First-principles data

Compound; Space group; Theory; θ_D^el [K]
Mg3Be; P63/mmc, No. 194; PBEsol; 466.3
Mo2CGe; P-6m2; r2SCAN; 581.4